First-principles data

compound, system, theory, remark, equilibrium trap charge state with the Fermi level at Ev of Al0.25Ga0.75N [e], charge state with the lowest formation energy for EF at the CBM of Al0.25Ga0.75N [e]
V_N + 2F defect close to the interface of Si3N4 on the polar faces of Al0.25Ga0.75N, "1.4 Å inside Al0.25Ga0.75N from interface 1, where its (0001) metal face meets Si3N4", DFT-r2SCAN, one site in one model; shallow levels aren't counted, 1, -1
O vacancy near the interface of SiO2 on polar Al0.25Ga0.75N surfaces, "2.7 Å deep in a-SiO2 on N-face Al0.25Ga0.75N (000-1), interface 2, 2 Si neighbours", DFT-r2SCAN, one site in one model; shallow levels aren't counted; includes a wider rearrangement of the stack, 2, 0.00